Calculated properties

methylated amorphous SiO2 with 2.8 × 10¹⁴ Si-CH3/cm² and 1.4 × 10¹⁴ OH/cm² (SiOCH model), (2,4-dimethylpentadienyl)(ethylcyclopentadienyl)ruthenium adsorbed on a full inhibitor layer of bis(dimethylamino)dimethylsilane (bound by SiMe2(NMe2)2 + H* → SiC4H12N* + C2H7N; 0.7 per nm²), supercell area of 1.45 nm²; ωB97M-V//r2SCAN+rVV10 (remark: not checked against measurements; one patch of a glass that a learned potential made; the slab may have a lower form); molecular adsorption energy (negative if bound): -0.85 eV
clean (0001) facet of Ru, tetrakis(dimethylamido)hafnium adsorbed on a full inhibitor layer of benzaldehyde (bound by benzaldehyde → C7H5O* + ½ H2; 2.5 per nm²), supercell area of 1.57 nm²; rev-vdW-DF2//r2SCAN+rVV10 (remark: not checked against measurements); molecular adsorption energy (negative if bound): -0.78 eV
clean (111) facet of Cu, HfCl4 adsorbed on a full inhibitor layer of 3-hexyne (bound by hexyne → C6H9* + ½ H2; 2.7 per nm²), less one molecule per cell,, supercell area of 1.48 nm²; r2SCAN+rVV10 (remark: not checked against measurements); molecular adsorption energy (negative if bound): -1.57 eV
OH-terminated amorphous Al2O3 (7.2 OH nm⁻²), Ge2H6 adsorbed, supercell area of 1.11 nm²; rev-vdW-DF2//r2SCAN+rVV10 (remark: not checked against measurements; includes a surface proton's move; one patch of a glass that a learned potential made; the slab has a lower form); molecular adsorption energy (negative if bound): -0.52 eV
clean (110) facet of Mo, HfCl4 adsorbed on a full inhibitor layer of trimethoxy(propyl)silane (bound by Si(nPr)(OMe)3 → SiC5H13O2* + CH2O* + ½ H2; 2.0 per nm²), supercell area of 1.54 nm²; optB88-vdW//r2SCAN+rVV10 (remark: not checked against measurements; it binds more strongly between the inhibitors); molecular adsorption energy (negative if bound): -0.62 eV
amorphous WO3 with 4.1 OH/nm² (model of the native oxide on W), (cyclopentadienyl)tris(dimethylamido)hafnium adsorbed, supercell area of 1.46 nm²; optB88-vdW//r2SCAN+rVV10 (remark: not checked against measurements; one patch of a glass that a learned potential made); molecular adsorption energy (negative if bound): -1.84 eV
amorphous HfO2 with 6.7 OH per nm², bis(ethylcyclopentadienyl)ruthenium adsorbed on a full inhibitor layer of trimethoxy(propyl)silane (bound by Si(nPr)(OMe)3 + H* → SiC5H13O2* + CH4O; 2.5 per nm²), 1.19 nm² cell; rev-vdW-DF2//r2SCAN+rVV10 (remark: not checked against measurements; one patch of a glass that a learned potential made); molecular adsorption energy (negative if bound): -0.64 eV
bare W(110), methoxo(methyl)bis(methylcyclopentadienyl)hafnium adsorbed on a full inhibitor layer of bis(dimethylamino)dimethylsilane (bound by SiMe2(NMe2)2 → SiC4H12N* + C2H6N*; 1.3 per nm²), 1.48 nm² cell; r2SCAN+rVV10 (remark: not checked against measurements); molecular adsorption energy (negative if bound): -0.79 eV